{"compound": "otherwise bare Si(001)-(2×1)", "system": "reaction CH2* → CH* + H* (decomposition of an adsorbed fragment; the group's H moves to a surface Si atom that is two bonds from its site) bridging the two atoms of one dimer (Si and Si), surface cell area 2.36 nm²", "method": "HSE06-D3(BJ)//r2SCAN+rVV10", "remark": "not checked against measurements", "ΔrE [eV]": 0.70}
{"compound": "clean tungsten (110) surface", "system": "reaction [S]* + Ru(EtCp)2 → EtCp* + [S]Ru(EtCp)* (Ru(EtCp)2 = bis(ethylcyclopentadienyl)ruthenium) at a full inhibitor layer of butanethiol (bound by BuSH → C4H9* + S* + ½ H2; 2.7 per nm²), 1.48 nm² surface unit cell", "method": "optB88-vdW//r2SCAN+rVV10", "remark": "not checked against measurements; a product has no bond to the surface, and might desorb; the separated products may be too high", "overall reaction energy, separated reactants to separated products [eV]": 5.75}
{"compound": "the reaction Al(N(CH3)3)* → Al* + N(CH3)3* on Co(0001)", "method": "r2SCAN+rVV10//rev-vdW-DF2", "remark": "this method puts whole depositions too far uphill", "reaction energy E_rxn, non-interacting separate adsorbates [eV]": 0.41}
{"compound": "amorphous hydrogenated silicon nitride (SiN:H) with 20 atomic percent hydrogen (simulation cell Si₄₄N₆₂H₂₆)", "system": "reaction Si-H + H2S → Si-SH + H2 of one molecule with one Si-H bond, one representative bond, length 1.47 Å, reacting Si center with 1 H and 3 N neighbors, departing H with 1 Si", "method": "PBE0-D3(BJ) on r2SCAN+rVV10 geometries", "remark": "the same calculation in r2SCAN+rVV10 missed its lab check on reaction energies; the glass is a bond-switching model", "reaction energy ΔE (from the isolated molecule and bare glass, byproduct released as gas, negative if favorable) [eV]": -0.28}
{"compound": "the reaction MoCl5* + BH2* → MoCl4* + BH2Cl* on Mo(111)", "method": "rev-vdW-DF2", "remark": "this method puts whole depositions too far uphill", "reaction energy E_rxn, non-interacting separate adsorbates [eV]": 0.50}
{"compound": "a-SiO₂ slab with 4.1 surface OH per nm²", "system": "reaction O-H* + HfCp2Me2 → O-Hf(C5H5)Me2* + CpH (HfCp2Me2 = bis(cyclopentadienyl)dimethylhafnium), 1.45 nm² surface unit cell", "method": "rev-vdW-DF2//r2SCAN+rVV10", "remark": "not checked against measurements; one patch of a glass that a learned potential made; the slab has a lower form", "energy change of reaction from isolated reactants to adsorbed products [eV]": -0.85, "overall reaction energy, separated reactants to separated products [eV]": -0.51, "desorption energy of the gaseous by-product [eV]": 0.34}
{"compound": "surface reaction CH₃CH₂C_ads → CH₃CHC_ads + H_ads on single-crystal Ir(111)", "method": "rev-vdW-DF2", "remark": "not checked against measurements", "reaction energy E_rxn, non-interacting separate adsorbates [eV]": 0.07}
{"compound": "SiCl₃I* → SiCl₃* + I* on Si-terminated C54-TiSi₂(111) (8.8 preadsorbed Si/nm²)", "system": "1.36 nm² surface supercell", "method": "RPBE//rev-vdW-DF2", "remark": "not checked against measurements", "reaction energy E_rxn, non-interacting separate adsorbates [eV]": -0.73}
{"compound": "otherwise H-covered 4H-SiC(0001)", "system": "reaction PH2* → PH* + H* (decomposition of an adsorbed fragment; the group's H moves to a surface Si atom that is two bonds from its site) at two neighbouring top atoms (Si-PH2 and bare Si), 0.98 nm² cell", "method": "ωB97M-V//r2SCAN+rVV10 with a CCSD(T) cluster correction", "remark": "not checked against measurements", "ΔrE [eV]": -0.41}
{"compound": "RhHF₅* + H* → RhF₅* + H₂* on RhAl(110) (Al/Rh termination)", "method": "optB88-vdW//rev-vdW-DF2", "remark": "this method puts whole depositions too far uphill; the surface itself rearranges", "reaction energy E_rxn, non-interacting separate adsorbates [eV]": -1.24}
{"compound": "Si₄₀O₄₀N₁₈C₁₀H₁₄ model of amorphous SiOCN with 11 at.% hydrogen", "system": "reaction Si-O + H2O → Si-OH + H-O of one molecule with one Si-O bond, single typical site: bond length 1.62 Å, Si under attack with 3 O and 1 N neighbors, departing O with 2 Si neighbors and a bond angle of 120°", "method": "rev-vdW-DF2 on r2SCAN+rVV10 geometries", "remark": "the same calculation in r2SCAN+rVV10 missed its lab check on reaction energies; the glass is a bond-switching model; the attacked bond doesn't fully break", "ΔE_rxn (vs. free molecule + empty glass, negative = favourable) [eV]": 1.01}
{"compound": "reaction Ru(CH3C(O)CHC(CH2)O)(acac)(CO)2* → Ru(acac)(CO)2* + CH3C(O)CHC(CH2)O* on Ru(10-11)", "system": "acac: acetylacetonate", "method": "RPBE//rev-vdW-DF2", "remark": "this method puts whole depositions too far uphill", "reaction energy E_rxn, non-interacting separate adsorbates [eV]": -0.71}